DFT results

We ran HSE06 on r²SCAN geometries on MgZnO₂ in space group Pmc2₁ doped to 2.6×10²¹ cm⁻³ with In on the Zn sublattice (12.5% of sites) (periodically doped ordered alloy, neutral impurities, r2SCAN cell parameters from before doping, excluding SOC) (remark: not checked against measurements) and found that its Ω_cell × rms electron–dopant matrix element Mkk′ for k and k′ 0.96 Å⁻¹ apart at 1.88 eV from the band edge is 140 eV Å³.